Computed values

CaAsS3 [C2/m] by r2SCAN+rVV10 -> enthalpy of formation -0.98 eV/atom
orthorhombic Lu2Ni2Al [No. 71] by DFT (r2SCAN) -> enthalpy of formation -0.58 eV/atom